First-principles data

formula & symmetry & case & functional & remark & result \\
\hline
cobalt aluminide & Pm$\bar{3}$m & shear displacement by [001] across the (110) plane, 2% in-plane biaxial compression & PBEsol on r2SCAN geometries & not checked against measurements & γ$_{us}$ (normal relaxation only) 2018 mJ/m² \\
cobalt disilicide & Fm$\bar{3}$m & slip by 1/2[1$\bar{1}$0] on the (111) plane, cut at d = 1.52 Å, normal strain ε$_⊥$ = +3% (tension positive), with the work term of the constant normal stress included & RPBE on r2SCAN geometries & not checked against measurements & γ$_{us}$ (normal and lateral relaxation) 1425 mJ/m² \\